DFT results

Calculations on I4/mmm Ba2ZnN2(110) on P63/mmc WSe2(0001) with r2SCAN+rVV10 yield a work of separation per unit area of 0.500 J/m2, a minimum distance across the interface d_min of 3.48 angstrom and an interface dipole (ID) of -1.18 eV.